Calculated properties

## HfSi₃C₂Ge₂ (space group P3m1, no. 156)
rev-vdW-DF2 results
volume: 15.1 Å³/atom